DFT results

Mg2Ta7V2Be32C26 (P4/mmm) | DFT-PBEsol | shear modulus: 204 GPa | Young's modulus: 468 GPa
vaterite-type YBO3 (C2/c) | r²SCAN+rVV10 | formation energy: -3.43 eV per atom
monoclinic Ir4Ge3 (C2/m) | DFT-r2SCAN | density: 15.13 g/cm³ | energy above competing phases: 57 meV/atom | cohesive energy: 5.96 eV/atom | states at Fermi level: 0.58 per eV per atom
Cs4Fe2Mo2O11 (P21/m), (001) surface | DFT-r2SCAN | ionization energy: 3.32 eV
monoclinic CrRe2O2F7 (C2/c) | r²SCAN+U | volume: 12.9 Å³ per atom
tetragonal Nd2Pd3Sb4 (P-4m2) | r²SCAN+rVV10 | density: 8.37 g/cm³ | energy above competing phases: 82 meV/atom | states at Fermi level: 0.43 per eV per atom
tetragonal AlPO4 (I4/m) | r²SCAN+rVV10 | magnetic moment: 0.00 μB per atom
cubic Ca2Ge (Fm-3m) | DFT-r2SCAN | magnetic moment: 0.00 μB per atom
orthorhombic ZnScNb2N5 (Pnma) | DFT-r2SCAN | magnetic moment: 0.00 μB per atom
WFeSi (F-43m) | DFT-r2SCAN | density: 10.62 g/cm³ | cohesive energy: 5.93 eV/atom
orthorhombic Na4Li7Cu3SnTe9 (C2221) | HSEsol | calculated band gap: 1.09 eV
monoclinic VSCl (C2/m), (40-1) facet | r²SCAN+rVV10 | surface energy: 0.31 J/m²